Simulation summary

wurtzite AlN in P63mc, O on N's site next to a vacancy of N, in its lowest form at each charge
functional: DFT (r2SCAN)
remark: the pair may not be bound; its two charges lie on unlike sites or axes; not checked against measurements
(2+/+) double donor level above the valence band: 2.87 eV
d(E_T − E_V)/dp, +2/+1 level: -3 meV/GPa
pressure derivative of the (+2/+1) level depth below the conduction-band minimum: 45 meV/GPa

rock-salt magnesium monoxide, Ti atom occupying a Mg lattice site, most favourable atomic arrangement for each defect charge
functional: DFT (r2SCAN)
remark: not checked against measurements
(2+/+) double donor level above the valence band: 2.60 eV
d(E_T − E_V)/dp, +2/+1 level: -6 meV/GPa
pressure derivative of the (+2/+1) level depth below the conduction-band minimum: 68 meV/GPa

monoclinic hafnium(IV) oxide, Co interstitial, net spin moment: 1 μB for charge +2, 2 μB for charge +1
functional: DD-r2SCAN
(2+/+) double donor level above the valence band: 3.45 eV
(2+/+) double donor level below the conduction band: 3.13 eV

monoclinic zirconium(IV) oxide in P21/c, No. 14, Au atom occupying a Zr lattice site
functional: DD-RSH-CAM
remark: spin-orbit coupling matters here, and is left out; less sure for a partly filled d or f shell
(+/-) transition level above the valence band: 1.80 eV
(+/-) transition level below the conduction band: 4.48 eV
(-/2-) double acceptor level above the valence band: 3.73 eV
(-/2-) double acceptor level below the conduction band: 2.56 eV
(2-/3-) triple acceptor level above the valence band: 4.04 eV
(2-/3-) triple acceptor level below the conduction band: 2.25 eV